Computed values

## UAg<sub>3</sub>Ca<sub>2</sub>Se<sub>6</sub> (space group C2/m)
r²SCAN+rVV10 shifted to the HSE06 gap results
index of refraction for b-polarized light (589 nm): 3.11
refractive index at 589 nm for light polarized at 50° to a: 3.33
index of refraction at 589 nm for light polarized 30° from the c-axis: 3.42

## VTiCu<sub>6</sub>Se<sub>8</sub> (space group P-4m2)
DFT (r2SCAN) results
spectral position of the reflectivity minimum: 520 nm
R at the reflectance dip: 25 %

## Cu<sub>3</sub>GeO<sub>4</sub> (space group Cm)
DFT (r2SCAN) results
magnetic moment: 0.12 μ_B/atom

## Al<sub>4</sub>IrBa (space group Pmma)
DFT (r2SCAN) results
absorptive part of the interband relative permittivity at 3 eV: 13
absorptive part of the interband relative permittivity at 5 eV: 7.8

## ZrCaO<sub>3</sub> (space group R-3)
r²SCAN + spin-orbit coupling results
VB spin splitting: 0.00 meV
α (VB spin splitting): 0.00 eV Å
conduction band spin-splitting energy: 0.00 meV
linear spin-splitting coefficient of the conduction band: 0.00 eV Å

## Mg<sub>2</sub>Cs<sub>2</sub>SbAs (space group P4mm)
hybrid DFT (HSE06) results
theoretical bandgap energy: 1.53 eV

## InMg<sub>11</sub>Y (space group C2/m)
DFT (r2SCAN) results
atomic volume: 23.4 Å³ per atom

## Pt<sub>3</sub>PdHf<sub>2</sub> (space group Pmc2<sub>1</sub>)
DFT (r2SCAN) results
atomic volume: 16.8 Å³ per atom